First-principles data

- initially bare Si(100), with buckled dimers (p(2×2)), after adsorbing 6.8 HBr per nm², 1.18 nm² cell: r2SCAN+rVV10 (remark: a rebuilt layer, which a real surface needn't reach) average Br–Si bond length of added Br bonded to 1 Si 2.220 Å